| Formula | Case | Method | Remark | Quadrupole coupling C_Q of ⁷¹Ga [MHz] |
|---|---|---|---|---|
| a-Ga-Zn-O (cation ratio Ga:Zn = 5:1) | Ga atom (bonded to 4 O; 2.39 Å from the defect) at an O vacancy holding two H (charge +2; as one H on metal and a hydroxyl; the missing O was bonded to 2 Ga and 1 Zn; nearest metals Ga at 1.8 Å, Ga at 2.1 Å, Zn at 2.5 Å, Ga at 2.9 Å and Ga at 3.1 Å) | LAK on r2SCAN geometries | such values missed their lab check; a learned potential made the glass | 16.0 |
| amorphous In-Ga oxide (In:Ga = 1:5) | Ga atom (bonded to 4 O; 3.59 Å from the defect) (the lower in coupling of 2 such) at an O vacancy holding one H (charge +1; as H on metal; the missing O was bonded to 3 Ga; nearest metals Ga at 1.9 Å, Ga at 2.1 Å, Ga at 2.4 Å, Ga at 3.4 Å and Ga at 3.6 Å) | LAK on r2SCAN geometries | such values missed their lab check; a learned potential made the glass; includes a lasting rearrangement of the glass; the sign means little, as η is near 1 | 19.2 |
| glassy Ga₂O₃ | Ga atom (bonded to 5 O; 3.15 Å from the defect) at an O vacancy holding one H (charge -1; as H on metal; the missing O was bonded to 3 Ga; nearest metals Ga at 1.9 Å, Ga at 2.0 Å, Ga at 2.2 Å, Ga at 3.0 Å and Ga at 3.2 Å) | LAK on r2SCAN geometries | such values missed their lab check; a learned potential made the glass; metals trap two of the electrons | 15.6 |
| amorphous In-Ga-Zn oxide (In:Ga:Zn = 2:3:1) | Ga atom (bonded to 4 O at 1.80 to 1.98 Å), defect-free, quenched sample 6 | HSE06 on r2SCAN geometries | such values missed their lab check; a learned potential made the glass | 25.7 |